Computed values

* orthorhombic NiSi(001) (space group Pnma), 14.1 Å film: PBE surface energy γ 1.91 J/m^2
* orthorhombic Fe1 Sb2(001) (space group Pnnm), 6.2 Å film: MACE-MPA-0 (machine-learned potential) surface energy γ 0.94 J/m^2